Formula, Symmetry, Theory, Result
AgNbO3, Pm-3m, "a calculation of effective masses (r²SCAN on HSE06's structure, without spin-orbit coupling)", m_h* along the lightest direction 1.84 m₀; hole effective mass in the heaviest direction 1.84 m₀; VB1–VB2 splitting at the VBM 0.58 eV; smallest vertical gap to the next band up among states near the conduction band edge 0.91 eV; closest approach in energy of the top valence band to the next lower band around the VBM 0.33 eV
TlCuO2, Cmcm, DFT (r2SCAN), m_h* along the lightest direction 0.93 m₀; hole effective mass in the heaviest direction 4.26 m₀; VB1–VB2 splitting at the VBM 0.65 eV; smallest vertical gap to the next band up among states near the conduction band edge 0.00 eV; r2SCAN minimum direct VB1–VB2 splitting near the VBM 0.56 eV
HfNBr (hafnium nitride bromide), Pmmn, r²SCAN+D4, m_h* along the lightest direction 0.36 m₀; VB1–VB2 splitting at the VBM 0.65 eV; average in-plane m_h* 0.43 m₀
NaLaO2 (sodium lanthanum oxide), I41/amd, "a calculation of effective masses (r²SCAN on HSE06's structure, without spin-orbit coupling)", m_h* along the lightest direction 0.83 m₀; hole effective mass in the heaviest direction 30.68 m₀; VB1–VB2 splitting at the VBM 0.00 eV; smallest vertical gap to the next band up among states near the conduction band edge 0.98 eV; closest approach in energy of the top valence band to the next lower band around the VBM 0.00 eV; absolute CBM offset between spin channels 0.00 eV
Sb2S2BrCl, Pmn21, "a calculation of effective masses (r²SCAN on HSE06+D3's structure, without spin-orbit coupling)", m_h* along the lightest direction 0.52 m₀; hole effective mass in the heaviest direction 1.17 m₀; VB1–VB2 splitting at the VBM 0.56 eV; smallest vertical gap to the next band up among states near the conduction band edge 0.00 eV; closest approach in energy of the top valence band to the next lower band around the VBM 0.34 eV
Sr2AlSbO6, P4/mmm, "a calculation of effective masses (r²SCAN on HSE06's structure, without spin-orbit coupling)", m_h* along the lightest direction 1.47 m₀; hole effective mass in the heaviest direction 3.65 m₀; VB1–VB2 splitting at the VBM 0.00 eV; smallest vertical gap to the next band up among states near the conduction band edge 2.97 eV; closest approach in energy of the top valence band to the next lower band around the VBM 0.00 eV
double perovskite Ba2ScSbO6, -, "a calculation of effective masses (r²SCAN on HSE06's structure, without spin-orbit coupling)", m_h* along the lightest direction 2.00 m₀; hole effective mass in the heaviest direction 2.00 m₀; VB1–VB2 splitting at the VBM 0.00 eV; smallest vertical gap to the next band up among states near the conduction band edge 0.92 eV; closest approach in energy of the top valence band to the next lower band around the VBM 0.00 eV; absolute CBM offset between spin channels 0.00 eV
NaCdSb, Pnma, "a calculation of effective masses (r²SCAN on HSE06+D3's structure, without spin-orbit coupling)", m_h* along the lightest direction 0.17 m₀; hole effective mass in the heaviest direction 1.52 m₀; VB1–VB2 splitting at the VBM 0.14 eV; smallest vertical gap to the next band up among states near the conduction band edge 0.34 eV; closest approach in energy of the top valence band to the next lower band around the VBM 0.05 eV; larger of the average electron and hole effective masses in r2SCAN 0.36 m₀
SnS2, Pc, "a calculation of effective masses (r²SCAN on HSE06+D3's structure, without spin-orbit coupling)", m_h* along the lightest direction 0.62 m₀; VB1–VB2 splitting at the VBM 0.00 eV; smallest vertical gap to the next band up among states near the conduction band edge 0.00 eV; closest approach in energy of the top valence band to the next lower band around the VBM 0.00 eV; absolute CBM offset between spin channels 0.00 eV; splitting between the spin-up and spin-down valence band maxima 0.00 eV
rhombohedral lanthanum gallium oxide, -, "a calculation of effective masses (r²SCAN on HSE06's structure, without spin-orbit coupling)", m_h* along the lightest direction 0.95 m₀; hole effective mass in the heaviest direction 2.15 m₀; VB1–VB2 splitting at the VBM 0.71 eV; smallest vertical gap to the next band up among states near the conduction band edge 0.48 eV; closest approach in energy of the top valence band to the next lower band around the VBM 0.14 eV
KAg3Se2, C2/m, "a calculation of effective masses (r²SCAN on HSE06's structure, without spin-orbit coupling)", m_h* along the lightest direction 0.27 m₀; hole effective mass in the heaviest direction 8.21 m₀; VB1–VB2 splitting at the VBM 0.32 eV; smallest vertical gap to the next band up among states near the conduction band edge 1.32 eV; closest approach in energy of the top valence band to the next lower band around the VBM 0.05 eV; larger of the average electron and hole effective masses in r2SCAN 0.71 m₀
ZnGaSnP3, C2221, "a calculation of effective masses (r²SCAN on HSE06's structure, without spin-orbit coupling)", m_h* along the lightest direction 0.41 m₀; hole effective mass in the heaviest direction 0.43 m₀; VB1–VB2 splitting at the VBM 0.01 eV; smallest vertical gap to the next band up among states near the conduction band edge 0.04 eV; closest approach in energy of the top valence band to the next lower band around the VBM 0.00 eV; larger of the average electron and hole effective masses in r2SCAN 0.42 m₀